PBEsol on r2SCAN geometries predicts that Mn diffusing by the vacancy mechanism in dimolybdenum nitride (space group I4<sub>1</sub>/amd) (substitutional on the Mo site, paired with V_Mo) has a magnetic moment of Mn at the transition state of 1.96 μ_B.
DFT (r2SCAN) predicts that an O atom (neighbours In at 2.01 Å (which has 5 O), In at 2.12 Å (4 O), In at 2.15 Å (6 O); 3.02 Å from the defect) at an O vacancy (charge 0; the missing O was bonded to 3 In and 1 Ga; nearest metals In at 1.8 Å, Ga at 1.9 Å, In at 2.6 Å, In at 3.4 Å and In at 3.6 Å) in a-InGaZnO (In:Ga:Zn = 2:1:1) (remark: such values missed their lab check; a learned potential made the glass) has a nuclear quadrupole coupling constant C_Q of ¹⁷O of 4.51 MHz and a η<sub>Q</sub> of 0.41.
a collision-limit estimate on ωB97M(2)//PBE0-D3(BJ) predicts that the gas-phase reaction AuCl(CO) → AuCl + CO (remark: not checked against measurements) has an upper bound on log10(k∞/s⁻¹) at 200 °C of -6.1, an upper bound on log10(k∞/s⁻¹) at 300 °C of -2.0 and an upper bound on log10(k∞/s⁻¹) at 400 °C of 1.0.
CCSD(T)//ωB97X-D3(BJ) predicts that the gas-phase dissociation HMe-amd → CH3NHC(CH3)NCH2 + H (parent molecule: N,N'-dimethylacetamidine) (remark: not checked against measurements) has an energy required to break the bond at T = 0 K of 3.72 eV.
HSE06+rVV10 on r2SCAN+rVV10 geometries predicts that free-standing monolayer 1H-MoSe2 with one Mo vacancy (in a periodic sheet of 80 atoms) has an E<sub>HOMO</sub> vs. vacuum of -5.62 eV and a vacuum-referenced LUMO energy of -4.79 eV.
ωB97M(2)//PBE0-D3(BJ) predicts that the gas-phase reaction MoO2(acac)2 → MoO2(acac) + acac (acac: acetylacetonato) (remark: not checked against measurements) has a DH_298 (bond dissociation enthalpy) of 325.7 kJ mol⁻¹.
optB88-vdW//rev-vdW-DF2 gives the reaction AlH(N(CH3)2)* → Al(N(CH3)2)* + H* on Al-terminated Al3Ta(110) (remark: the same calculation in rev-vdW-DF2 missed its lab check; the top lies below the separated reactants or products) an intrinsic activation energy of the surface step, from the adsorbed reactant of 0.76 eV.
r2SCAN ΔSCF gives an O atom (of a hydroxyl; neighbours Ga at 1.85 Å (which has 4 O), In at 2.36 Å (4 O), In at 2.44 Å (5 O); H at 0.984 Å; 0.98 Å from the defect) at interstitial H (charge -1; as a hydroxyl; nearest metals Ga at 2.4 Å, In at 2.7 Å, In at 2.8 Å, Zn at 3.0 Å and In at 3.0 Å) in amorphous In-Ga-Zn oxide (In:Ga:Zn = 1:1:2) (remark: a learned potential made the glass; it may ionize in a larger cell; metals trap two of the electrons, and in HSE06 such forms are almost never as stable as charge +1; includes a lasting rearrangement of the glass; without the cell's charged background, about 0.2 eV higher per unit of positive charge) an O 1s binding energy relative to the average for oxygen in the defect-free film of 0.96 eV.
hybrid DFT (HSE06) predicts that a substitutional Y impurity at the In site in indium gallium zinc oxide (space group R3m) (remark: this charge state isn't settled) has a shortest Y–O separation, defect charge 0 of 2.24 Å and a Δr(Y) from the lattice site, q = 0 of 0.14 Å.
r2SCAN+rVV10 on rescaled r2SCAN geometries predicts that N at a vacancy trap on the Si sublattice of titanium monosilicide (space group Pnma) (N adjacent to 5 Ti, relative to the defect-free crystal and gas-phase N<sub>2</sub>, pure Si as reservoir for the removed Si) (remark: not checked against measurements) has a solution energy E<sub>sol</sub> excluding zero-point energy of 0.64 eV and a dissolution energy with r2SCAN zero-point correction of 0.65 eV.
PBEsol on r2SCAN+rVV10 geometries gives Al-doped rutile TiO<sub>2</sub> with 2 Al replacing Ti and 1 O vacancy per 16 formula units (pseudomorphic (110) film on RuO<sub>2</sub>, lowest-energy arrangement identified, monoclinic Cm, parent rutile axes, a ≤ b) (remark: not checked against measurements; the rutile cell can't hold a distortion that may lower it; for one orientation of the dopants) a mean Born dynamical charge of oxygen in the a direction of -2.78 e, an average O Born charge Z* parallel to b of -2.78 e and an average Born effective charge of O along the c axis of -3.11 e.
DFT (LDA) gives layered hexagonal (held flat) AlN with Sc on 8.33% of the cation sites (clamped to the wurtzite phase's (0001) plane at -3% biaxial strain, one quasi-random Al44Sc4N48 cell) (remark: not checked against measurements) a unit-cell parameter a of 3.032 Å and a lattice constant c of 4.522 Å.